First-principles data

According to hybrid DFT (HSE06), Pt2GeSi [Pmn21] (at the lattice parameters of Ni2GeSi) has a calculated bandgap energy of 0.00 eV. According to OFR2, Ag2Zn2TeO6 [C2/m] has an effective mass of electrons of 0.47 m_e.